DFT results

With DFT-PBEsol, we obtain for a hafnium substitutional on scandium in ScCoNiGa [F-43m, no. 216] (1 in 8) (remark: doubtful: two programs disagree under PBEsol) a net spin moment of the cell of 5.286 μB.

Calculations on CoAsO4 [C2/m] with DFT-r2SCAN yield a calculated band gap of 1.88 eV.

Calculations on the (100) CsAlTe2 surface [I4/mcm, no. 140] (4.5 Å film) with DFT-r2SCAN yield an ionization energy of 5.16 eV.

Calculations on Mo2IrPt5 [Amm2, no. 38] with revTPSS (remark: doubtful: it includes the strain energy of another functional's geometry) yield an energy of mixing from MoIr3 and MoPt3 in the P63/mmc structure of 33.03 meV/atom.